| Crystal | Space group | System | Theory | Remark | Result |
|---|---|---|---|---|---|
| zinc-blende SiC | - | nickel incorporated on the silicon sublattice, 3C polytype, charge 0, spin 1, about Cs symmetry, nucleus: Ni with 4 C at 1.95 to 1.96 Å, part of the defect and with the most spin | r2SCAN on HSE06 geometries | - | net spin on the atom (in its Voronoi cell) 1.068 electrons |
| hexagonal La₂O₃ | No. 164 | defect pair of aluminum incorporated on the lanthanum sublattice and a missing oxygen atom, charge -2, spin 1, on the O site with 4 La at a mean 2.39 Å, about C1 symmetry, nucleus: La with 7 O at 2.32 to 2.78 Å, 3.84 Å from the atom with the most spin | DD-PBE0 on HSE06 geometries | the ground state is unsure; probably depends on the cell's size | net spin on the atom (in its Voronoi cell) 0.010 electrons |
| monoclinic HfO₂ | No. 14 | defect pair of magnesium incorporated on the hafnium sublattice and zirconium incorporated on the hafnium sublattice, charge -1, spin 1/2, about C1 symmetry, nucleus: Hf with 7 O at 2.03 to 2.21 Å, 2.16 Å from the atom with the most spin | HSE | this charge is never the stable one | net spin on the atom (in its Voronoi cell) -0.012 electrons; net s spin on the atom (in its PAW sphere) -0.001 electrons; net p spin on the atom (in its PAW sphere) -0.001 electrons; net d spin on the atom (in its PAW sphere) -0.012 electrons |
| zinc-blende GaP | F-43m | vacancy of Ga next to interstitial H, charge -1, spin 1/2, about Cs symmetry, nucleus: Ga with 4 P at 2.35 to 2.38 Å, 2.35 Å from the atom with the most spin | HSE | - | net spin on the atom (in its Voronoi cell) 0.005 electrons; net s spin on the atom (in its PAW sphere) -0.004 electrons; net p spin on the atom (in its PAW sphere) -0.006 electrons; net d spin on the atom (in its PAW sphere) 0.010 electrons |
| HfZrO₄ | No. 7 | defect pair of lanthanum incorporated on the zirconium sublattice and titanium incorporated on the hafnium sublattice, polar orthorhombic phase, Hf and Zr in alternate (001) planes, charge -2, spin 1/2, about C1 symmetry, nucleus: Hf with 7 O at 2.05 to 2.27 Å, 3.56 Å from the atom with the most spin | DD-PBE0 on HSE06 geometries | - | net spin on the atom (in its Voronoi cell) 0.001 electrons |
| zinc-blende SiGe | - | manganese incorporated on the silicon sublattice, an ordered alloy, charge -1, spin 2, about Cs symmetry, nucleus: Ge with 3 Si at 2.37 to 2.39 Å and 1 Mn at 2.52 Å, 2.52 Å from the atom with the most spin | r2SCAN on HSE06 geometries | may be spin-contaminated | net spin on the atom (in its Voronoi cell) -0.165 electrons |
| cubic Y₂O₃ | - | defect pair of fluorine incorporated on the oxygen sublattice and a missing oxygen atom, charge 0, spin 1/2, about C1 symmetry, nucleus: Y with 6 O at 2.26 to 2.34 Å, 3.75 Å from the atom with the most spin | DD-PBE0 on HSE06 geometries | - | net spin on the atom (in its Voronoi cell) 0.079 electrons |
| zincite (ZnO) | - | defect pair of copper incorporated on the zinc sublattice and tin incorporated on the zinc sublattice, charge +2, spin 1/2, about C1 symmetry, nucleus: Cu with 4 O at 1.89 to 2.30 Å, part of the defect and with the most spin | HSE | - | net spin on the atom (in its Voronoi cell) 0.777 electrons; net s spin on the atom (in its PAW sphere) 0.006 electrons; net p spin on the atom (in its PAW sphere) 0.009 electrons; net d spin on the atom (in its PAW sphere) 0.753 electrons |
| wurtzite GaN | - | defect pair of manganese incorporated on the gallium sublattice and phosphorus incorporated on the nitrogen sublattice, charge +1, spin 3/2, about Cs symmetry, nucleus: P with 1 Mn at 2.21 Å and 3 Ga at 2.25 to 2.26 Å, part of the defect, 2.21 Å from the atom with the most spin | PBEsol on HSE06 geometries | - | net spin on the atom (in its Voronoi cell) -0.056 electrons |
| diamond-cubic Ge | No. 227 | substitutional mercury impurity, at the measured lattice, charge 0, spin 1, about C3v symmetry, nucleus: Ge with 4 Ge at 2.42 to 2.45 Å, 4.1 Å from the atom with the most spin, mean of 3 alike | DD-PBE0 on HSE06 geometries | the ground state is unsure; probably depends on the cell's size; sensitive to the k-mesh | net spin on the atom (in its Voronoi cell) 0.010 electrons |
| diamond (C) | - | substitutional iron impurity, charge +1, spin 1/2, about D2d symmetry, nucleus: C with 3 C at 1.51 Å and 1 Fe at 1.75 Å, 1.75 Å from the atom with the most spin, mean of 4 alike | r2SCAN on HSE06 geometries | - | net spin on the atom (in its Voronoi cell) -0.031 electrons |
| sapphire (Al₂O₃) | - | ruthenium interstitial defect, charge +1, spin 1/2, about Ci symmetry, nucleus: O with 4 Al at 1.86 to 2.06 Å and 1 Ru at 2.23 Å, 2.23 Å from the atom with the most spin, mean of 2 alike | r2SCAN on HSE06 geometries | - | net spin on the atom (in its Voronoi cell) 0.107 electrons |
| diamond cubic Si | No. 227 | defect pair of a substitutional gold impurity and a manganese interstitial defect, charge 0, spin 2, about Cs symmetry, nucleus: Si with 3 Si at 2.33 to 2.38 Å, 1 Au at 2.47 Å and 1 Mn at 2.73 Å, 2.73 Å from the atom with the most spin, mean of 2 alike | DD-PBE0 on HSE06 geometries | sensitive to the k-mesh | net spin on the atom (in its Voronoi cell) -0.076 electrons |
| rutile SnO₂ | No. 136 | mercury incorporated on the tin sublattice, charge 0, spin 1, about D2h symmetry, nucleus: Sn with 6 O at 2.04 to 2.07 Å, 3.23 Å from the atom with the most spin, mean of 2 alike | HSE | - | net spin on the atom (in its Voronoi cell) -0.003 electrons; net s spin on the atom (in its PAW sphere) -0.005 electrons; net p spin on the atom (in its PAW sphere) -0.003 electrons; net d spin on the atom (in its PAW sphere) 0.003 electrons; net f spin on the atom (in its PAW sphere) 0.001 electrons |
| HfSiO₄ | No. 141 | defect pair of phosphorus incorporated on the silicon sublattice and phosphorus incorporated on the silicon sublattice, charge +1, spin 1/2, about C1 symmetry, nucleus: Hf with 8 O at 2.10 to 2.37 Å, 3.52 Å from the atom with the most spin | PBEsol on HSE06 geometries | this charge is never the stable one | net spin on the atom (in its Voronoi cell) 0.016 electrons |
| sinoite (Si₂N₂O) | - | defect pair of boron incorporated on the silicon sublattice and boron incorporated on the silicon sublattice, charge -1, spin 1/2, about C1 symmetry, nucleus: Si with 1 O at 1.62 Å and 3 N at 1.71 to 1.79 Å, 1.79 Å from the atom with the most spin | DD-PBE0 on HSE06 geometries | - | net spin on the atom (in its Voronoi cell) 0.005 electrons |